| Formula | Case | Theory | Remark | Result |
|---|---|---|---|---|
| 2H-MoS₂ (P63/mmc) with a substitutional Fe_Mo density of 7.7×10²⁰ cm⁻³ (4.17% of the Mo sublattice) | bulk layered material, dopants in the neutral charge state, periodically repeated, pristine-host r2SCAN+rVV10 cell, C2v (mm2) point symmetry at the dopant site, without SOC | r2SCAN on r2SCAN+rVV10 geometries | not checked against measurements; another form is close in energy, and other methods may prefer it | calculated average majority-spin in-gap impurity band energy relative to the VBM 0.59 eV; calculated lower edge of the majority-spin in-gap impurity band relative to the VBM 0.32 eV; calculated energy above Ev of the top of the majority-spin impurity band in the band gap 0.84 eV; fractional occupation of the majority-spin impurity band in the band gap 0.0 %; Fe contribution to the majority-spin impurity band in the band gap 36 %; contribution of the atoms neighboring Fe to the majority-spin in-gap impurity band 32 % |
| AlN (hexagonal, P63mc) with 6.25% Sn occupancy on the Al site (3.0×10²¹ cm⁻³) | periodic dopants in the neutral charge state, lattice vectors of the r2SCAN-relaxed undoped host, spin-orbit effects omitted | TASK on r2SCAN geometries | not checked against measurements; its carriers are neither clearly free nor bound | calculated average majority-spin in-gap impurity band energy relative to the VBM 4.09 eV; calculated lower edge of the majority-spin in-gap impurity band relative to the VBM 3.46 eV; calculated energy above Ev of the top of the majority-spin impurity band in the band gap 4.38 eV; fractional occupation of the majority-spin impurity band in the band gap 99 %; Sn contribution to the majority-spin impurity band in the band gap 32 %; contribution of the atoms neighboring Sn to the majority-spin in-gap impurity band 56 % |